Simulation summary

HSE06 hybrid DFT gives V_O with 2 added H near the a-ZrO2/a-Al2O3 interface (0.1 Å into the amorphous Al2O3 from interface 1) (remark: one site in one model; the passivant doesn't stay bonded at the defect; this method missed its lab check) an isotropic Al-27 hyperfine coupling of the atom with the most spin (charge state +3) of 344.6 MHz.